HSE06 predicts that the neutral point defect Li(i) in Ge3Si13 (Pmm2, #25) (Ge-rich limit, 32-atom supercell) (remark: doubtful: it includes the strain energy of another functional's geometry) has a formation energy of 0.51 eV.